DFT results

formula & symmetry & method & mean distance from the In site to its 4 nearest neighbours [Å] \\
\hline
Y2Cu3In & Cm & DFT-r2SCAN & 2.680 \\
In$_{6}$SbAs$_{5}$ & Cm, #8 & DFT-r2SCAN & 2.733 \\
InAlB$_{2}$P$_{4}$ & Pm, #6 & DFT-r2SCAN & 2.427 \\
Ca$_{2}$In$_{3}$GaTe$_{8}$ & Pm, #6 & DFT-r2SCAN & 2.819 \\
AlIn$_{3}$P$_{3}$As & Pm, #6 & DFT-r2SCAN & 2.567 \\
ordered InP$_{0.6}$As$_{0.4}$ & C2, #5 & DFT-r2SCAN & 2.592 \\
Au$_{2}$In$_{2}$SeS$_{3}$ & Cm, #8 & DFT-HSE06 & 2.561 \\
InAlB2N4 & Pm & DFT-r2SCAN & 2.077 \\
ScInAu$_{2}$O$_{6}$ & P2/m, #10 & DFT-r2SCAN & 2.087 \\
ordered InP$_{0.5}$As$_{0.5}$ & P2$_{1}$/m, #11 & DFT-r2SCAN & 2.674 \\